Within r²SCAN+rVV10, Cu6Se8SiW in F-43m is found to have a net magnetic moment μ of 0.00 μB per atom.

CaHfTe6Y2 in P-31m was studied in r²SCAN+rVV10, where its net magnetic moment μ equals 0.00 μB per atom.

Within r2SCAN, BeGaRu3Si in P3m1 is found to have a net magnetic moment μ of 0.00 μB per atom.

Ti3V2Si3 in P63/mcm was studied in PBEsol, where its net magnetic moment μ equals 0.00 μB per atom.